DFT results

the third transition state in the aqueous cleavage of the Si-C bond of Si(OH)3-CH2SiH3 (a cluster model of SiC or SiCO) by H3PO4 (3 further explicit waters, etchant at 1 mol/L, dissociative path; at this point: H transfer) was studied in B3LYP-D4/C-PCM, where its Si(central)–C(leaving) bond length equals 4.113 angstrom and its imaginary frequency magnitude equals 621 cm-1.

Within LDA on r²SCAN geometries, the coherent (111) twin boundary in cubic indium(III) antimonide in F-43m (rotational twin, 3% out-of-plane tensile strain, constant-stress energetics (work against the stress included)) (remark: not checked against measurements) is found to have a fault energy per unit area of 16.1 mJ/m².

the gas-phase electron-impact dissociative ionization e + Hf(NH2)3 → Hf(NH2)2⁺ + NH2 + 2e was studied in PBE0-D3(BJ)//ωB97X-D3(BJ) (remark: not checked against measurements), where its reaction threshold energy from thermochemistry at 0 K equals 10.49 eV.

Within optB88-vdW//rev-vdW-DF2, SiH3CH3 adsorbed on Cu(111) (remark: the same calculation in rev-vdW-DF2 missed its lab check) is found to have an adsorbate binding energy (negative = attractive) of -0.30 eV and a formation energy E_f with respect to gaseous CH4, SiH4 and H2 of -0.06 eV.

Within ωB97M-V//ωB97X-D3(BJ), gaseous OCH3 (name: methoxy radical) is found to have a change in cation energy upon geometry optimization from the neutral structure (cation rearranges) of -3.70 eV and an anion relaxation energy (E_relaxed − E_neutral geometry) of -0.16 eV.

the gas-phase reaction [La(iBu)3]2 → 2 La(iBu)3 was studied in ωB97M(2)//PBE0-D3(BJ) (remark: not checked against measurements), where its dissociation enthalpy ΔH at 298 K equals 183.3 kJ/mol.

the H-loss channel giving C2F2⁻ in DEA to gaseous CHF=CF (parent molecule: 1,2-difluorovinyl radical) was studied in B2GP-PLYP-D3(BJ)//ωB97X-D3(BJ) (remark: not checked against measurements), where its reaction threshold energy from thermochemistry at 0 K equals 2.07 eV.

Within HSE06 on r²SCAN geometries, an O atom (bonded to 1 In and 2 Ga; 2.76 Å from the defect) at interstitial H (charge -1; as a hydroxyl; nearest metals Zn at 2.7 Å, In at 2.7 Å, Ga at 3.0 Å, Ga at 3.1 Å and In at 3.2 Å) in low-density non-crystalline InGaZnO4 (mass density 5.24 g/cm³) (remark: such values missed their lab check; a learned potential made the glass; metals trap two of the electrons, and in HSE06 such forms are almost never as stable as charge +1; includes a lasting rearrangement of the glass) is found to have a nuclear quadrupole coupling constant C_Q of ¹⁷O of 4.30 MHz.

Within HSE06 + Boltzmann transport with a constant mean free path, Pd13Tl9 in P-3m1 (r2SCAN structure) (remark: the same calculation in r2SCAN missed its lab check) is found to have a single-band carrier concentration at 295 K from the absolute value of the mean RH of 1.90 ×10²² cm⁻³ and a Hall mobility μH at 295 K per nanometer of mean free path of 1.26 cm2/V·s.

Within PBE0-D3(BJ) on r²SCAN+rVV10 geometries, the reaction Si-F + HBr → Si-Br + HF of one molecule with one Si-F bond in amorphous silicon oxyfluoride (SiOF) whose F atomic fraction is 7% (represented by Si36F8O68) (for one representative 1.58 Å bond, attacked Si with Si–F 1.58 Å and Si–O 1.60, 1.60 and 1.63 Å, leaving F bonded to 1 Si) (remark: barely checked against measurements; the glass is a bond-switching model; probably about 0.2 eV too low, to judge by coupled cluster on molecules) is found to have a TS energy (relative to the isolated molecule and bare glass) of 1.67 eV and an activation energy Ea from the lowest-energy pre-reaction state at the bond of 1.78 eV.

the gas-phase ion-pair formation e⁻ + GaMe(SiMe3) → Ga(SiMe3)⁺ + CH3⁻ + e⁻ was studied in PBE0-D3(BJ)//ωB97X-D3(BJ) (remark: not checked against measurements), where its reaction threshold energy from thermochemistry at 0 K equals 8.30 eV.

Within PBEsol on rescaled r²SCAN geometries, a freestanding 1.84-nm-thick (100)-oriented thin film of cubic scandium trialuminide in Pm-3m (9 atomic layers, Al-terminated on both sides, T = 300 K, transport along [011]) (remark: not checked against measurements) is found to have a ballistic conductance per width G/W at -0.2 eV relative to the Fermi level of 13.5 G₀/nm, a ballistic conductance per width G/W at -0.1 eV relative to the Fermi level of 12.8 G₀/nm, a ballistic conductance per width G/W at +0.1 eV relative to the Fermi level of 11.2 G₀/nm and a ballistic conductance per width G/W at +0.2 eV relative to the Fermi level of 11.2 G₀/nm.

Diffusion of interstitial carbon in cubic rhodium aluminide in Pm-3m (CH4/H2 atmosphere at 1 bar per gas, treated as a dilute solid solution with no compound precipitation) was studied in PBEsol + harmonic transition-state theory on rescaled r²SCAN geometries and vibrations (remark: not checked against measurements), where its log₁₀ of the permeability Φ (atoms m⁻¹ s⁻¹) at 100 °C equals -48.1, its log₁₀ of the permeability Φ (atoms m⁻¹ s⁻¹) at 400 °C equals -14.3 and its log₁₀ of the permeability Φ (atoms m⁻¹ s⁻¹) at 800 °C equals 1.7.

Within rev-vdW-DF2, the NH/MoSi2(110) adlayer (tetragonal, Mo/Si-terminated substrate) (in-plane cell area 1.25 nm²) (remark: not checked against measurements; the surface itself rearranges; at best metastable in rev-vdW-DF2; may be far too high, as forms that rebuild the surface were set aside) is found to have a ΔEf per adsorbate at 13.6 nm^-2 vs. NH3(g) and H2(g), mean of 0.03 eV and a ΔEf per adsorbate at 15.2 nm^-2 vs. NH3(g) and H2(g), mean of 0.29 eV.

the Cu(acac)2 + AlH3 → CuH(acac) + AlH2(acac) ligand-transfer reaction in the gas phase (acac: acetylacetonate) was studied in ωB97M-V//ωB97X-D3(BJ) (remark: not checked against measurements), where its molar reaction enthalpy ΔrH at T = 298 K equals -111.4 kJ/mol, its reaction free energy ΔG at 100 °C and 1 bar equals -123.9 kJ/mol, its reaction free energy ΔG at 200 °C and 1 bar equals -128.0 kJ/mol, its reaction free energy ΔG at 300 °C and 1 bar equals -132.1 kJ/mol and its reaction free energy ΔG at 400 °C and 1 bar equals -136.3 kJ/mol.

A Ga atom (neighbours O at 1.82, 1.84, 1.84 and 1.86 Å; nearest metal Zn at 3.19 Å; 4.67 Å from the defect) at an O vacancy (charge +1; the missing O was bonded to 2 Ga and 1 Zn; nearest metals Ga at 1.9 Å, Zn at 2.0 Å, Ga at 2.2 Å, Ga at 3.2 Å and Ga at 3.5 Å) in a-GaZnO (Ga:Zn = 2:1) was studied in HSE06 on r²SCAN geometries (remark: a learned potential made the glass; this form is never the stable one in HSE06), where its integrated s spin density within the atom's PAW sphere equals 0.002 electrons, its on-site p spin magnetisation within the PAW radius equals 0.002 electrons and its d-projected spin population within the atomic PAW sphere equals 0.001 electrons.

Within RPBE//rev-vdW-DF2, the surface reaction CH2C(CH2)N(a) → CH2CN(a) + CH2(a) over Ni-terminated Ni2Si(100) (δ phase, axes b < a < c) is found to have an activation energy (Ea) relative to the adsorbed reactant state of 1.39 eV.

Within r²SCAN ΔSCF on r²SCAN+rVV10 geometries, an O atom (in CH2O; bonded to C, and to 2 Mo of the surface) of the adsorbed product of the step OMe* → H2C=O* + H* (earlier: OMe is adsorbed alone) on clean (110) surface of molybdenum (adsorption density 0.89 nm⁻²) (remark: not checked against measurements; the product may have lower forms) is found to have a core-level O 1s binding-energy shift (relative to O bonded to H and C in gaseous MeOH, after adding the adsorbate-free surface's work function) of -3.26 eV, an initial-state part of the O 1s shift (relative to O bonded to H and C in gaseous MeOH, after adding the adsorbate-free surface's work function) of 1.58 eV and a final-state (screening) part of the O 1s shift (relative to O bonded to H and C in gaseous MeOH, after adding the adsorbate-free surface's work function) of -4.84 eV.

Within rev-vdW-DF2, Ni(CO)4 adsorbed on Ni/Si-terminated NiSi(111) (remark: this method missed its lab check; some starts fell apart, so it may be short-lived) is found to have an adsorbate binding energy (negative = attractive) of -1.15 eV and a formation energy referenced to solid Ni and gas-phase CH4, H2O and H2 of 7.01 eV.

silicon dangling bond with two N neighbors and one O neighbor, near the interface between Si(001) and Si2N2O (3.5 Å into the amorphous Si2N2O from interface 1, total charge 0, reaction: Si• + HF → Si-F + H) was studied in r²SCAN+rVV10 + transition-state theory with a kT/h prefactor (remark: one path at one site in one model; the released atom ends up bonded, not free; an end point may not be fully relaxed; not checked against measurements), where its log10 of the zero-point-energy-corrected forward reaction frequency in Hz (s⁻¹) at 125 °C equals 3.5, its log10 of the zero-point-energy-corrected forward reaction frequency in Hz (s⁻¹) at 400 °C equals 7.6, its log10 kr (s⁻¹, ZPE-corrected, T = 125 °C) equals -5.9 and its log10 kr (s⁻¹, ZPE-corrected, T = 400 °C) equals 2.0.

the aqueous cleavage of the Si-N bond of Si(NH2)3-N(CH3)SiH3 (a cluster model of SiCN) by HF (3 further explicit waters, etchant at 1 mol/L, associative path) was studied in ωB97M-V/SMD//B3LYP-D4 (remark: this method missed its lab check), where its electronic energy of the entrance-channel complex relative to the separated-reactant asymptote equals -63.5 kJ/mol, its electronic energy of the first saddle point (Si–F bond formation) measured from the separated reactants equals -50.5 kJ/mol, its electronic energy of the first intermediate (adduct) relative to the separated reactants equals -115.8 kJ/mol, its TS2 electronic energy (H transfer, vs. free reactants) equals -69.1 kJ/mol, its ΔE_elec of INT2 (adduct) vs. separated reactants equals -68.6 kJ/mol and its relative electronic energy of TS3 (H transfer, separated reactants set to zero) equals -55.1 kJ/mol.

Within HISS, a Ga dangling bond (backed by three As) with added F near the interface of Al2O3 on In0.5Ga0.5As(110) (0.8 Å into In0.5Ga0.5As from interface 2, bottom In0.5Ga0.5As (110) face / Al2O3) (remark: one site in one model; the site was built around H, so may be tight; a lower structure may be missing; a nearby site is lower; a lower state of another sort isn't counted; not checked against measurements) is found to have an energy of reaction for passivation, with the atomic chemical potential fixed by F2 molecules and EF at the centre of the In0.5Ga0.5As band gap (negative if energy is released) of -3.72 eV and a passivation reaction energy (negative if exothermic) from HF, releasing 1/2 H2 (Fermi level at mid-gap of In0.5Ga0.5As) of -0.68 eV.

Sc on Si's site in 4H-SiC in P63mc (on the quasi-cubic site of Si, net spin 1 μB at charge 0 and 0 μB at charge -1) was studied in HSE06 (remark: such values missed their lab check), where its emission bandwidth at 0 K for electron capture by a center of charge 0 equals 0.40 eV.

Within LAK on r²SCAN geometries, an O atom (neighbours Zn at 2.16 Å (which has 5 O), In at 2.18 Å (5 O), In at 2.20 Å (5 O), In at 2.26 Å (5 O); 2.82 Å from the defect) at an O vacancy (charge +1; the missing O was bonded to 4 In; nearest metals In at 2.2 Å, In at 2.3 Å, In at 2.4 Å, In at 2.5 Å and In at 3.2 Å) in amorphous mixed oxide of indium, gallium and zinc in the atomic proportions 4:2:3 (remark: a learned potential made the glass; it may ionize in a larger cell; this form is never the stable one in HSE06) is found to have an integrated s spin density within the atom's PAW sphere of 0.008 electrons and an on-site p spin magnetisation within the PAW radius of 0.035 electrons.